DFT results

Pt3Te8 (R-3); r²SCAN+rVV10; formation energy: -0.27 eV atom⁻¹
InSiSe3 (P-31m); HSE06 with spin-orbit coupling; calculated electronic band gap: 1.72 eV
lithium oxalate (P21/c); DFT-r2SCAN; modulus of elasticity in shear: 22 GPa; E-modulus: 53 GPa
CaAg2S2 (P-3m1); DFT-r2SCAN; calculated direct band gap: 1.28 eV
ScHf5N4 (C2/m), (11-2) face; DFT (LDA); electron work function: 3.44 eV
Ca3TlN (Pm-3m); DFT-r2SCAN; formation energy: -0.76 eV atom⁻¹
Ca2Ti3O8 (C2/m), (31-1) face; DFT-r2SCAN; surface energy: 0.74 J/m²
Zr3CuO (Cmcm); DFT-r2SCAN; modulus of elasticity in shear: 69 GPa; E-modulus: 180 GPa
Nb3Se2 (I4/mmm); vdW-DF3-opt2; net magnetization: 0.00 μB per atom
Zr3TiN4 (R-3m); DFT-PBEsol; volume per atom: 11.2 Å3/atom
wurtzite-kesterite Ag2ZnSiS4; DFT-HSE06; calculated direct band gap: 3.10 eV; calculated SOC-corrected band gap: 2.99 eV; vs lab value: optical gap 3.28 eV, band gap 3.28 eV (monoclinic, direct)
RbZn4P3 (P4/mmm); DFT-r2SCAN; calculated direct band gap: 0.48 eV
TbNiAl (P-62m); DFT-r2SCAN (remark: 4f moments left out); net magnetization: 0.00 μB per atom
LaAu4Ge2 (Cmmm); DFT-r2SCAN; volume per atom: 20.1 Å3/atom
MnSn2O6 (P42/mnm); r²SCAN+U; net magnetization: 0.33 μB per atom
Cd5TeSe4 (I-4); r²SCAN+rVV10; crystal density: 5.65 g cm⁻³; energy relative to the most stable decomposition products: 5 meV atom⁻¹; atomization energy per atom: 2.68 eV atom⁻¹